Simulation summary

crystal, system, functional, remark, bond cleavage energy at 0 K [eV]
the gas-phase dissociation GeF3Cl → GeF2Cl + F, -, r2SCAN-D4//ωB97X-D3(BJ), not checked against measurements, 5.12
gas-phase dissociation TaCl4(OEt) → TaCl3(OEt) + Cl, -, PBE0-D3(BJ)//ωB97X-D3(BJ), not checked against measurements, 3.90
cleavage of the ScH–H bond in gas-phase ScH₂, -, CCSD(T)//ωB97X-D3(BJ), not checked against measurements; a ground state's spin is unsure, 2.68
the gas-phase dissociation SiH2F → SiHF + H, -, PBE0-D3(BJ)//ωB97X-D3(BJ), not checked against measurements, 2.55
the gas-phase dissociation TiOBr2 → TiBr2 + O, -, B2GP-PLYP-D3(BJ)//ωB97X-D3(BJ), not checked against measurements, 6.84
gas-phase dissociation MoEtCl4 → MoCl4 + C2H5, -, B2GP-PLYP-D3(BJ)//ωB97X-D3(BJ), not checked against measurements, 1.07
unimolecular gas-phase decomposition of B(NCO)₃ to B(NCO)₂ + NCO, -, PBE0-D3(BJ)//ωB97X-D3(BJ), not checked against measurements, 5.54
the gas-phase dissociation GeH(OH)2 → GeH(OH) + OH, -, r2SCAN-D4//ωB97X-D3(BJ), not checked against measurements, 2.86
gas-phase dissociation MgEt(NH2) → Mg(NH2) + C2H5, -, ωB97M-V//ωB97X-D3(BJ), not checked against measurements, 2.52
gas-phase dissociation ZnEt(OtBu) → ZnEt + OtBu, -, ωB97M-V//ωB97X-D3(BJ), not checked against measurements, 3.78
the gas-phase dissociation Ru(cod)(CO)3 → Ru(cod)(CO)2 + CO, "cod: 1,5-cyclooctadiene", B2GP-PLYP-D3(BJ)//ωB97X-D3(BJ), not checked against measurements, 1.48
gas-phase dissociation Al(MeCp) → Al + MeCp, -, B2GP-PLYP-D3(BJ)//ωB97X-D3(BJ), not checked against measurements, 3.92